Calculations on the gas-phase EI fragmentation SbClBr + e⁻ → [SbCl]⁺ + Br + 2e⁻ with CCSD(T)//ωB97X-D3(BJ) (remark: not checked against measurements) yield a 0 K thermochemical limit for the reaction of 10.98 eV. Calculations on the aqueous cleavage of the Ti-O bond of Ti(OH)2F-OTi(OH)3 (a cluster model of TiO2) by HF2⁻ (3 further explicit waters, etchant at 1 mol/L, a path on which the metal first binds the new group) with PBE0-D3(BJ)/SMD//B3LYP-D4 (remark: this method missed its lab check; the change with temperature is unreliable; the metal has fewer neighbors than in many solids, so may react far more easily than its film; the metal may hold too few waters; ωB97M-V's barriers on metals are below measured ones; forms with a further bridge, which can be much lower, were left out) yield a log10 of the reaction rate per bond in 1/s from the Eyring equation at 80 °C with 1 M etchant of 4.6. Calculations on a surface Al atom (bonded to 6 Ru and 3 Al, and to Ti of the adsorbate; 0.2 Å below the adsorbate-free surface's top heavy atom; one of 2 alike) beside intact adsorbed TiI4 on bare, unpassivated (110) RuAl (areal coverage of 1.00 per square nanometer) with RPBE ΔSCF on r²SCAN+rVV10 geometries (remark: its lab check passed, but had no case like this; partly dissociated, with a bond stretched by over 18%; at best metastable, as a reacted form is lower) yield an Al 2p3/2 binding energy shift relative to the substrate peak of -0.07 eV. With HSE06 on r²SCAN geometries, we obtain for an O atom (neighbours Zn at 1.98 Å (which has 5 O), In at 2.07 Å (6 O), In at 2.08 Å (4 O); 2.6 Å from the defect) at an O vacancy holding one H (charge 0; as H on metal; the missing O was bonded to 3 In and 1 Zn; nearest metals Ga at 1.7 Å, In at 1.8 Å, In at 2.3 Å, Zn at 2.9 Å and In at 3.6 Å) in non-crystalline In–Ga–Zn oxide with [In]:[Ga]:[Zn] = 2:1:1 (remark: a learned potential made the glass; this form is never the stable one in HSE06) a s-projected atomic spin population (PAW sphere) of 0.006 electrons and a p-orbital spin population in the atom's PAW sphere of 0.061 electrons.